At the DFT-r2SCAN level, NaRb3Si4 (P2_1/c, no. 14) shows a Rb 4p orbital occupancy per atom of 6.0, an occupied Rb 4p band centre relative to the VBM of -11.95 eV, a Si 3p orbital occupancy per atom of 3.1 and an occupied Si 3p band centre relative to the VBM of -1.60 eV. At the DFT-r2SCAN level, Ga4AuNiY2 (Amm2, no. 38) shows an yttrium 4d density of states at the Fermi energy per eV per yttrium atom of 0.40, a nickel 3d density of states at the Fermi energy per eV per nickel atom of 0.26, a gold 5d density of states at the Fermi energy per eV per gold atom of 0.058, a gallium 4s density of states at the Fermi energy per eV per gallium atom of 0.017 and a gallium 4p density of states at the Fermi energy per eV per gallium atom of 0.14. At the DFT-r2SCAN level, Ca2MnNi4Ge3 (P-4m2) shows a Mn 3d orbital occupancy per atom of 5.6, a barycentre of the filled part of the Mn 3d band referenced to the Fermi energy of -3.11 eV, a Ni 3d orbital occupancy per atom of 8.9, a barycentre of the filled part of the Ni 3d band referenced to the Fermi energy of -2.07 eV, a Ge 4s orbital occupancy per atom of 1.6 and a barycentre of the filled part of the Ge 4s band referenced to the Fermi energy of -9.12 eV. According to DFT-r2SCAN, Sc2YLa (Fm-3m, no. 225) has a DOS(EF) of 1.16 per eV per atom. At the r2SCAN+rVV10 level, C22H28MnN6O10S2 (P-1, no. 2) shows a depth of the other spin channel's band edge below the valence band maximum of 1.60 eV and a CBM offset between the two spin channels of 0.00 eV. At the DFT-r2SCAN level, PdNiTaTi (P4mm, no. 99) shows a modulus of elasticity in shear of 79.5 GPa, an E of 209 GPa, a Poisson's ratio ν of 0.32, a ρ of 11 g cm⁻³, an inverse volume compressibility of 190 GPa and an elastic anisotropy index Aᵁ of 0.48. According to r2SCAN shifted to the HSE06 gap+SOC, CdTlIBr2 (P2_1/m, no. 11) has a direct absorption onset at α = 1 μm⁻¹ of 3.64 eV, a computed onset energy in excess of the band gap Eg of 0.50 eV, a direct absorption onset at α = 10 μm⁻¹ of 3.88 eV, an α_direct at λ = 589 nm of 0.00 per μm and an ideal solar cell efficiency for a 0.5 μm thick absorber with direct absorption only of 1.0 %. At the r2SCAN+U level, Cu3V2F12·12H2O (P-1, no. 2) shows a Nv at room temperature of 7e+20 cm^-3, a splitting between the top valence band and the next same-spin band of 0.17 eV and an E_VBM − E_VBM(opposite spin) of 1.59 eV.